DFT results

| Compound | Symmetry | Method | Remark | net magnetization [μB/atom] |
|---|---|---|---|---|
| Cu2FeCrO4 | P2/m | r2SCAN+U | the magnetic order is undecided | 0.25 |
| Pt3Ge5 | P63/mmc | DFT-r2SCAN | - | 0.00 |
| Ni6SiB | Pmc21 | DFT-r2SCAN | - | 0.00 |
| CaMn2Fe14O24 | Cm | r2SCAN+U | - | 0.98 |
| silicon diselenide (SiSe2) | P21/c | r2SCAN+rVV10 | - | 0.00 |
| La2CoTiS5 | P21/m | r2SCAN+rVV10 | - | 0.00 |
| GaReI6 | R3m | r2SCAN+rVV10 | - | 0.00 |
| ScZr3N5 | Cmcm | DFT-r2SCAN | - | 0.00 |
| Sb2SiS6 | Pnn2 | r2SCAN+rVV10 | - | 0.00 |
| AgCuRhTiO4 | P21/c | r2SCAN+U | - | 0.00 |
| NdYSc2O6 | Pmn21 | DFT-r2SCAN | 4f moments left out | 0.00 |
| Y4ScRh6Ge6 | Im-3m | DFT-r2SCAN | - | 0.00 |
| TiTaO4 | P-421m | r2SCAN+U | - | 0.00 |
| BaY2TiO6 | P21 | DFT-r2SCAN | - | 0.00 |
| La2WO5 | P2/m | DFT-r2SCAN | - | 0.00 |
| LiMgGaAlPbBi | P3 | DFT-r2SCAN | - | 0.00 |
| CaSnO2(C2O4) | Cmmm | DFT-r2SCAN | - | 0.00 |
| Sr6(O2)7 | C2/m | DFT-r2SCAN | - | 0.00 |
| Mn3IrAl2 | Amm2 | DFT-r2SCAN | - | 0.00 |
| Mo3B | I-4m2 | DFT-r2SCAN | - | 0.00 |
| Cu2AuSe2 | P21/c | r2SCAN+rVV10 | - | 0.00 |
| CuFeCrO3 | P-3 | r2SCAN+U | - | 0.14 |
| titanium ditelluride (TiTe2) | R-3m | r2SCAN+rVV10 | - | 0.00 |
| K6MnGa3O8(OH)4F2 | P1 | DFT-r2SCAN | - | 0.00 |
| AgSbTe3 | P63/mmc | r2SCAN+rVV10 | - | 0.00 |
| SnSF2 | I-4m2 | r2SCAN+rVV10 | - | 0.00 |
| Sr3CoNbN4 | C2/c | DFT-r2SCAN | the magnetic order is undecided | 0.22 |
| AgZn3O4 | P42/mnm | DFT-r2SCAN | - | 0.00 |
| sodium niobate (NaNbO3) | P63/mmc | DFT-r2SCAN | - | 0.00 |
| Cu2MnWTe5 | P-421m | r2SCAN+rVV10 | - | 0.00 |
| Ti7Si3 | Im-3m | DFT-r2SCAN | - | 0.34 |
| MnTi2N2 | P4/nmm | DFT-r2SCAN | - | 0.00 |